Within r2SCAN meta-GGA, cubic AuTi3N in #221 is found to have a site moments (Ti) of 0.25 μB, a site moments (Au) of 0.03 μB and a site moments (N) of -0.03 μB.

In experiments on YbFe2Si2 (I4/mmm), the ordered moment is 2 μB (for Yb, Mössbauer). ytterbium iron silicide (YbFe$_2$Si$_2$) in I4/mmm was studied in r2SCAN meta-GGA, where its site moments (Yb) equals -0.38 μB, its site moments (Fe) equals 2.46 μB and its site moments (Si) equals -0.08 μB.

Within r2SCAN meta-GGA, La6InSn in P4/mmm is found to have a site moments (In) of -0.03 μB.

rubidium chromium selenide (RbCrSe$_2$) in R3m was studied in r2SCAN meta-GGA, where its site moments (Cr) equals 3.01 μB.

Within r2SCAN+rVV10, (NH4)3KCu2Cl8·4H2O in P-4 is found to have a site moments (Cu) of 0.67 μB.

FrNp2F8 in C2/m was studied in r2SCAN meta-GGA, where its site moments (Np) equals 3.08 μB.

CuKO$_9$P$_3$ in P1 was studied in r2SCAN meta-GGA, where its site moments (Cu) equals 0.76 μB.

Cs2Ag2US4 in C2/m was studied in r2SCAN+rVV10, where its site moments (U) equals 1.95 μB.

intermetallic HfVPt$_6$ in P4/mmm was studied in r2SCAN meta-GGA, where its site moments (V) equals 1.73 μB.

intermetallic LaCo$_4$Ga in P$\bar{6}$m2 was studied in r2SCAN meta-GGA, where its site moments (La) equals -0.25 μB and its site moments (Ga) equals -0.04 μB.

intermetallic V$_6$Cr$_5$Mn in Immm was studied in r2SCAN meta-GGA, where its site moments (Mn) equals 2.06 μB.

intermetallic NbVZn$_4$ in F$\bar{4}$3m was studied in r2SCAN meta-GGA, where its site moments (Nb) equals -0.65 μB and its site moments (V) equals 1.53 μB.

Within r2SCAN+rVV10, C20H22MnN12O4 in P-1 is found to have a site moments (Mn) of 4.24 μB.

Within r2SCAN meta-GGA, FeCoB in Fmmm is found to have a site moments (Fe) of 2.40 μB, a site moments (Co) of 1.50 μB and a site moments (B) of -0.12 μB.

Cs3U2NpSe9 in P-3m1 was studied in r2SCAN+rVV10, where its site moments (U) equals 1.29 μB and its site moments (Np) equals 2.89 μB.

Within r2SCAN meta-GGA, intermetallic Sc$_5$ZrCo$_6$ in Cmmm is found to have a site moments (Zr) of -0.37 μB.